Q: What does r2SCAN with a full core hole give for an O atom (of a hydroxyl; neighbours Zn at 1.92 Å (which has 4 O), Zn at 1.95 Å (4 O); H at 0.991 Å; 0.99 Å from the defect) at interstitial H (charge +1; as a hydroxyl; nearest metals Zn at 2.5 Å, Zn at 2.5 Å, Zn at 2.6 Å, Zn at 2.8 Å and Zn at 2.9 Å) in amorphous Ga-Zn-O with Ga:Zn = 1:5 (1 eV line broadening, absolute energy scale set by the measured peak of ZnO) (remark: not checked against measurements; a learned potential made the glass; includes a lasting rearrangement of the glass)?
A: The σ_peak (O K-edge absorption, 1st of 2 peaks) is 0.74 Mb and the cross section at the 2nd of 2 maxima in the O K-edge NEXAFS is 1.51 Mb.

Q: What does r2SCAN with a full core hole give for an O atom (neighbours Zn at 1.95 Å (which has 3 O), Zn at 1.95 Å (4 O), In at 2.08 Å (5 O); 3.38 Å from the defect) at an O vacancy (charge 0; the missing O was bonded to 1 In, 1 Ga and 2 Zn; nearest metals In at 1.9 Å, Zn at 2.0 Å, Zn at 2.2 Å, Ga at 2.3 Å and Zn at 3.6 Å) in InGaZnO₄ in a low-density amorphous state at 5.53 g/cm³ (1 eV line broadening, absolute energy scale set by the measured peak of ZnO) (remark: not checked against measurements; a learned potential made the glass)?
A: The σ_peak (O K-edge absorption, 1st of 3 peaks) is 0.83 Mb, the cross section at the 2nd of 3 maxima in the O K-edge NEXAFS is 0.87 Mb and the O K-edge absorption cross section at the 3rd of 3 peaks is 0.39 Mb.

Task: estimate the r2SCAN with a full core hole result for an O atom (of a hydroxyl; neighbours Zn at 2.00 Å (which has 4 O), Zn at 2.04 Å (4 O), In at 2.46 Å (6 O); H at 0.995 Å; 1.0 Å from the defect) at interstitial H (charge +1; as a hydroxyl; nearest metals Zn at 2.5 Å, Zn at 2.5 Å, Zn at 2.6 Å, In at 2.7 Å and In at 3.2 Å) in amorphous indium gallium zinc oxide with an atomic ratio of In:Ga:Zn = 2:1:3 (1 eV line broadening, absolute energy scale set by the measured peak of ZnO) (remark: not checked against measurements; a learned potential made the glass; includes a lasting rearrangement of the glass).
Answer: σ_peak (O K-edge absorption, 1st of 2 peaks) 1.05 Mb and cross section at the 2nd of 2 maxima in the O K-edge NEXAFS 1.31 Mb

Task: estimate the r2SCAN with half a core hole result for an O atom (of a hydroxyl; neighbours In at 2.16 Å (which has 6 O), In at 2.23 Å (5 O), In at 2.51 Å (6 O); H at 0.988 Å; 0.99 Å from the defect) at interstitial H (charge +1; as a hydroxyl; nearest metals Ga at 2.6 Å, In at 2.6 Å, In at 2.8 Å, In at 3.0 Å and In at 3.3 Å) in amorphous indium gallium zinc oxide with an atomic ratio of In:Ga:Zn = 4:1:1 (1 eV line broadening, absolute energy scale set by the measured peak of ZnO) (remark: not checked against measurements; a learned potential made the glass; the structure isn't a minimum in HSE06; includes a lasting rearrangement of the glass).
Answer: σ_peak (O K-edge absorption, 1st of 2 peaks) 0.78 Mb and cross section at the 2nd of 2 maxima in the O K-edge NEXAFS 1.63 Mb

Q: What does r2SCAN with a full core hole give for an O atom (neighbours Zn at 1.84 Å (which has 4 O), Zn at 1.90 Å (4 O), In at 2.09 Å (5 O)) in amorphous In-Zn-O with In:Zn = 1:1 (non-defective cell, melt-quench realization 5, spectrum broadened by 1 eV, photon energies calibrated using the experimental ZnO peak) (remark: not checked against measurements; a learned potential made the glass)?
A: The σ_peak (O K-edge absorption, 1st of 4 peaks) is 0.80 Mb, the cross section at the 2nd of 4 maxima in the O K-edge NEXAFS is 0.85 Mb, the O K-edge absorption cross section at the 3rd of 4 peaks is 0.56 Mb and the O K-edge NEXAFS peak height (absolute cross section, 4th of 4 peaks) is 0.33 Mb.

Q: What does LAK with a full core hole on r2SCAN geometries give for an O atom (neighbours Ga at 1.87 Å (which has 4 O), Ga at 1.94 Å (4 O), Zn at 2.02 Å (4 O), In at 2.28 Å (6 O)) in amorphous indium gallium zinc oxide with an atomic ratio of In:Ga:Zn = 1:3:6 (non-defective cell, melt-quench realization 6, spectrum broadened by 1 eV, photon energies calibrated using the experimental ZnO peak) (remark: not checked against measurements; a learned potential made the glass)?
A: The σ_peak (O K-edge absorption, 1st of 2 peaks) is 0.99 Mb and the cross section at the 2nd of 2 maxima in the O K-edge NEXAFS is 1.18 Mb.

Q: What does r2SCAN with a full core hole give for an O atom (neighbours Zn at 1.91 Å (which has 4 O), Zn at 1.97 Å (5 O), Zn at 2.05 Å (5 O), In at 2.06 Å (5 O)) in amorphous In-Ga-Zn oxide (In:Ga:Zn = 5:1:6) (defect-free, quenched sample 5, 1 eV broadening, energy scale calibrated to ZnO's measured peak) (remark: not checked against measurements; a learned potential made the glass)?
A: The σ_peak (O K-edge absorption, 1st of 2 peaks) is 0.91 Mb and the cross section at the 2nd of 2 maxima in the O K-edge NEXAFS is 1.05 Mb.

Q: What does r2SCAN with half a core hole give for an O atom (neighbours Ga at 1.89 Å (which has 4 O), In at 2.06 Å (5 O), In at 2.16 Å (6 O)) in amorphous indium gallium zinc oxide with an atomic ratio of In:Ga:Zn = 3:2:1 (non-defective cell, melt-quench realization 8, spectrum broadened by 1 eV, photon energies calibrated using the experimental ZnO peak) (remark: not checked against measurements; a learned potential made the glass)?
A: The σ_peak (O K-edge absorption, 1st of 2 peaks) is 0.97 Mb and the cross section at the 2nd of 2 maxima in the O K-edge NEXAFS is 1.00 Mb.

Q: What does r2SCAN with half a core hole give for an O atom (neighbours Zn at 1.95 Å (which has 4 O), Ga at 1.95 Å (5 O), Ga at 2.02 Å (5 O), Zn at 2.03 Å (4 O)) in amorphous In-Ga-Zn oxide (In:Ga:Zn = 1:2:1) (defect-free, quenched sample 8, 1 eV broadening, energy scale calibrated to ZnO's measured peak) (remark: not checked against measurements; a learned potential made the glass)?
A: The σ_peak (O K-edge absorption, 1st of 2 peaks) is 1.44 Mb and the cross section at the 2nd of 2 maxima in the O K-edge NEXAFS is 0.74 Mb.

Task: estimate the r2SCAN with half a core hole result for an O atom (neighbours Zn at 1.96 Å (which has 4 O), Zn at 2.05 Å (4 O), Zn at 2.09 Å (4 O), In at 2.16 Å (6 O)) in amorphous In-Zn-O with In:Zn = 1:3 (non-defective cell, melt-quench realization 6, spectrum broadened by 1 eV, photon energies calibrated using the experimental ZnO peak) (remark: not checked against measurements; a learned potential made the glass).
Answer: σ_peak (O K-edge absorption, 1st of 3 peaks) 1.38 Mb, cross section at the 2nd of 3 maxima in the O K-edge NEXAFS 0.71 Mb and O K-edge absorption cross section at the 3rd of 3 peaks 0.64 Mb

Task: estimate the r2SCAN with half a core hole result for an O atom (neighbours Ga at 1.84 Å (which has 4 O), Ga at 1.85 Å (4 O), Ga at 1.87 Å (4 O)) in amorphous indium gallium zinc oxide with an atomic ratio of In:Ga:Zn = 1:4:1 (non-defective cell, melt-quench realization 3, spectrum broadened by 1 eV, photon energies calibrated using the experimental ZnO peak) (remark: not checked against measurements; a learned potential made the glass).
Answer: σ_peak (O K-edge absorption, 1st of 3 peaks) 1.08 Mb, cross section at the 2nd of 3 maxima in the O K-edge NEXAFS 1.42 Mb and O K-edge absorption cross section at the 3rd of 3 peaks 0.47 Mb

Task: estimate the r2SCAN with a full core hole result for an O atom (neighbours Ga at 1.80 Å (which has 4 O), Zn at 1.94 Å (4 O), Zn at 1.98 Å (4 O)) in amorphous In-Ga-Zn oxide (In:Ga:Zn = 1:3:2) (defect-free, quenched sample 8, 1 eV broadening, energy scale calibrated to ZnO's measured peak) (remark: not checked against measurements; a learned potential made the glass).
Answer: σ_peak (O K-edge absorption, 1st of 2 peaks) 1.09 Mb and cross section at the 2nd of 2 maxima in the O K-edge NEXAFS 0.37 Mb

Task: estimate the LAK with a full core hole on r2SCAN geometries result for an O atom (neighbours Ga at 1.81 Å (which has 4 O), Ga at 1.93 Å (5 O), Ga at 1.95 Å (5 O)) in amorphous Ga-Zn-O with Ga:Zn = 5:1 (non-defective cell, melt-quench realization 2, spectrum broadened by 1 eV, photon energies calibrated using the experimental ZnO peak) (remark: not checked against measurements; a learned potential made the glass).
Answer: σ_peak (O K-edge absorption, 1st of 4 peaks) 1.17 Mb, cross section at the 2nd of 4 maxima in the O K-edge NEXAFS 0.92 Mb, O K-edge absorption cross section at the 3rd of 4 peaks 0.58 Mb and O K-edge NEXAFS peak height (absolute cross section, 4th of 4 peaks) 0.40 Mb

Task: estimate the r2SCAN with half a core hole result for an O atom (neighbours Ga at 1.83 Å (which has 4 O), Zn at 1.97 Å (3 O), In at 2.13 Å (4 O); 2.75 Å from the defect) at an O vacancy (charge 0; the missing O was bonded to 2 In and 1 Zn; nearest metals In at 1.7 Å, In at 1.9 Å, Zn at 2.0 Å, Zn at 2.9 Å and Ga at 3.6 Å) in amorphous In-Ga-Zn oxide (In:Ga:Zn = 2:1:2) (1 eV broadening, energy scale calibrated to ZnO's measured peak) (remark: not checked against measurements; a learned potential made the glass).
Answer: σ_peak (O K-edge absorption, 1st of 2 peaks) 1.48 Mb and cross section at the 2nd of 2 maxima in the O K-edge NEXAFS 0.41 Mb

Task: estimate the r2SCAN with a full core hole result for an O atom (neighbours In at 2.07 Å (which has 5 O), In at 2.12 Å (5 O), In at 2.16 Å (5 O)) in amorphous In-Zn-O with In:Zn = 2:1 (non-defective cell, melt-quench realization 7, spectrum broadened by 1 eV, photon energies calibrated using the experimental ZnO peak) (remark: not checked against measurements; a learned potential made the glass).
Answer: σ_peak (O K-edge absorption, 1st of 4 peaks) 0.99 Mb, cross section at the 2nd of 4 maxima in the O K-edge NEXAFS 0.86 Mb, O K-edge absorption cross section at the 3rd of 4 peaks 0.79 Mb and O K-edge NEXAFS peak height (absolute cross section, 4th of 4 peaks) 0.37 Mb

Q: What does LAK with a full core hole on r2SCAN geometries give for an O atom (neighbours Zn at 1.93 Å (which has 4 O), In at 2.05 Å (5 O), In at 2.13 Å (6 O); 3.23 Å from the defect) at an O vacancy (charge +2; the missing O was bonded to 3 Zn; nearest metals Zn at 2.1 Å, Zn at 2.2 Å, Zn at 2.8 Å, Zn at 2.8 Å and Zn at 3.2 Å) in amorphous In-Zn-O with In:Zn = 1:2 (1 eV line broadening, absolute energy scale set by the measured peak of ZnO) (remark: not checked against measurements; a learned potential made the glass)?
A: The σ_peak (O K-edge absorption, 1st of 2 peaks) is 0.66 Mb and the cross section at the 2nd of 2 maxima in the O K-edge NEXAFS is 0.93 Mb.